At the r²SCAN+rVV10 level, the reaction Ga-O + HCl → Ga-Cl + H-O of one molecule with one Ga-O bond in a-InGaZnO₄ (at one 1.92 Å bond picked as typical, with the attacked Ga bonded to 5 O, and the leaving O to 1 Ga, 2 Zn and 1 In at angles of 102°, 105° and 109° to the bond, in the product) (remark: a learned potential made the glass; other bonds change too; the molecule falls apart with no barrier; the attacked bond doesn't fully break) shows a distance between the attacked Ga and the leaving O of 2.06 Å, a Ga–Cl distance (attacked atom to the molecule's Cl) of 2.24 Å, an internuclear distance r from the transferred H to the Cl of the attacking molecule of 2.33 Å and a d(O_leaving–H_transferred) of 0.99 Å.

At the r²SCAN+rVV10 level, the reaction Ga-O + H2 → Ga-H + H-O of one molecule with one Ga-O bond in a-Ga₂O₃ (at one 1.87 Å bond picked as typical, with the attacked Ga bonded to 4 O, and the leaving O to 3 Ga at angles of 111° and 121° to the bond, in the product) (remark: a learned potential made the glass; other bonds change too; reducing the cations instead may be far more favourable) shows a distance between the attacked Ga and the leaving O of 3.12 Å, a d(Ga–H) between the attacked atom and the attacking atom from the molecule of 1.88 Å, a H···H distance (attacking atom of the molecule to transferred atom) of 3.72 Å and a d(O_leaving–H_transferred) of 0.98 Å.